Calculated properties

compound & space group & system & theory & remark & result \\
\hline
Co(Me-amd)2 adsorbed on Co/Si-terminated CoSi(100) precovered with 10.2 H per nm² & - & 1.56 nm² cell, Me-amd: N,N'-dimethylacetamidinate & optB88-vdW//rev-vdW-DF2 & the same calculation in rev-vdW-DF2 missed its lab check on clean surfaces & adsorption energy E$_{ads}$ (negative = bound) -3.27 eV; E$_{ads}$ − E$_{ads}$(clean surface), positive if weaker 1.62 eV \\
the reactant complex of the gas-phase abstraction Ni(dmap)2 + CH3 → Ni(CH3N(CH3)CHCH(CH3)O)(dmap) + CH4 & - & doublet; dmap: 1-dimethylamino-2-propoxide & ωB97X-D3(BJ) & - & S − S(separated reactants) at 298 K and 1 bar -107.8 J/(mol K); Hirshfeld partial charge summed over the first reactant's atoms -0.02 e; total spin population on the atoms of the first reactant 0.05 \\
hexagonal SiC & P6$_{3}$mc & gallium on the silicon sublattice at the Si core of a basal 90° Shockley partial, 4H polytype, Burgers vector 1/3⟨1-100⟩, line along ⟨11-20⟩, glide plane (0001), core structure: glide set, with the single-period reconstruction, one defect per 12.3 Å of line & HSE06 on r²SCAN geometries & the same calculation in r2SCAN missed its lab check in Si & E$_{b}$ to the dislocation (q = -1, E$_{b}$ > 0 attractive) 0.46 eV \\
bare NiAl(110) & - & ordered monolayer of the phosphonic acid C12H27O3P (R-PO(OH)2 → RPO3H* + ½ H2, R = dodecyl) & optB88-vdW on rev-vdW-DF2 geometries & this kind of calculation missed its lab check & molecular surface concentration (3.46 or 4.33, whichever has the lower energy per molecule) 4.33 molecules/nm² \\
cubic BN & F$\bar{4}$3m & zirconium-for-boron substitution, neutral charge state, 1 unpaired electron, defect concentration 1 × 10²⁰ cm⁻³ & PBEsol (partly with r²SCAN force constants) + T-matrix and Boltzmann transport & the same calculation in r2SCAN missed its lab check; leaves out scattering by the defect's spin or reorientation; from a small supercell, whose images affect the defect strongly; the force constants are rough; sensitive to a small gap between the defect's levels & mean rate of pure mass-difference scattering of phonons by defects at 3 THz 1.3 ns⁻¹; mean rate of pure mass-difference scattering of phonons by defects at 4 THz 6.0 ns⁻¹; mean rate of pure mass-difference scattering of phonons by defects at 6 THz 130 ns⁻¹; mean rate of pure mass-difference scattering of phonons by defects at 8 THz 520 ns⁻¹; mean rate of pure mass-difference scattering of phonons by defects at 12 THz 78 ns⁻¹; mean rate of pure mass-difference scattering of phonons by defects at 16 THz 63 ns⁻¹ \\
gas-phase protolysis Pt(CH3)(cod)F + HF → Pt(cod)F2 + CH4 & - & cod: 1,5-cyclooctadiene & transition-state theory with Eckart tunneling on ωB97M-V//ωB97X-D3(BJ) & this method missed its lab check on rates & log₁₀ of the rate coefficient in cm³ molecule⁻¹ s⁻¹ at 100 °C in the high-pressure limit -30.9; log₁₀ of the rate coefficient in cm³ molecule⁻¹ s⁻¹ at 200 °C in the high-pressure limit -27.3; log₁₀ of the rate coefficient in cm³ molecule⁻¹ s⁻¹ at 300 °C in the high-pressure limit -24.9; log₁₀ of the rate coefficient in cm³ molecule⁻¹ s⁻¹ at 400 °C in the high-pressure limit -23.2 \\
cubic Ta & Im$\bar{3}$m & vacancy-assisted iridium migration, on the Ta sublattice, in a pair with one Ta vacancy & PBEsol on r²SCAN geometries & not checked against measurements & migration barrier in all three dimensions 2.07 eV; highest saddle-point energy for solute jumps, relative to the most stable solute–vacancy pair 2.07 eV; solute–vacancy binding energy (positive = attractive) 0.32 eV \\
Al$_{2}$O$_{3}$ on (0001)-oriented GaN & - & N vacancy with added O (charge +1; 1.5 Å into the GaN from the interface at the Ga face (0001) of GaN; nearest its centre are O at 0.0 Å, Ga at 2.0 Å and Ga at 2.0 Å) in a stack & PBEsol on HSE06 geometries & atoms' shifts narrowly missed their lab check; one small model of the interface; the glass has partly ordered & defect-induced initial-state Ga 2p binding-energy shift averaged over 3 atoms 2.0 Å from the defect center 0.75 eV; initial-state Ga 2p XPS shift produced by the defect at a single atomic site 2.1 Å from its center 0.76 eV; initial-state O 1s XPS shift produced by the defect at a single atomic site 3.0 Å from its center 0.46 eV; initial-state O 1s XPS shift produced by the defect at a single atomic site 3.1 Å from its center 0.48 eV; initial-state N 1s XPS shift produced by the defect at a single atomic site 3.1 Å from its center 0.46 eV; defect-induced initial-state N 1s binding-energy shift averaged over 8 atoms 3.2 Å from the defect center 0.46 eV \\
monoclinic HfO2 & P21/c & Mg on Hf's site next to Zr on Hf's site, charge -1, spin 1/2, about C1 symmetry, nucleus: O with 3 Hf at 2.04 to 2.18 Å, 2.71 Å from the atom with the most spin & DD-PBE0 on HSE06 geometries & this charge is never the stable one; the sign means little, as η is near 1 & ¹⁷O quadrupole coupling constant 1.31 MHz \\
gas-phase protolysis Mo((CH3)3CN)2(N(CH3)2)2 + HI → Mo((CH3)3CN)2(N(CH3)2)I + HN(CH3)2 & - & - & ωB97M-V//ωB97X-D3(BJ) & this method missed its lab check on transition metals' reaction enthalpies & reaction enthalpy ΔH$_{r}$ (298 K) -85.2 kJ mol⁻¹; molar Gibbs energy change on reaction at 100 °C and a pressure of 1 bar -92.0 kJ mol⁻¹; molar Gibbs energy change on reaction at 200 °C and a pressure of 1 bar -94.0 kJ mol⁻¹; molar Gibbs energy change on reaction at 300 °C and a pressure of 1 bar -96.0 kJ mol⁻¹; molar Gibbs energy change on reaction at 400 °C and a pressure of 1 bar -97.8 kJ mol⁻¹ \\
cubic Ni & Fm$\bar{3}$m & [211] tensile deformation with full transverse and shear relaxation & PBEsol & - & transverse strain ε_[01$\bar{1}$] under an applied tensile strain of 1% -0.4 %; transverse strain ε_[01$\bar{1}$] under an applied tensile strain of 2.5% -0.8 %; transverse strain ε_[01$\bar{1}$] under an applied tensile strain of 5% -1.5 %; transverse strain ε_[01$\bar{1}$] under an applied tensile strain of 7.5% -1.9 % \\
alpha-SnO & - & vacancy on the oxygen sublattice adjacent to a hydrogen interstitial, charge +1, Cs but nearly D2d symmetry, local vibrational mode: the 2nd highest of 3 & r2SCAN & the H fills the vacancy; less sure, as it changed much in a smaller cell & harmonic frequency ω 855 1/cm; harmonic frequency with the defect's H replaced by D 628 1/cm \\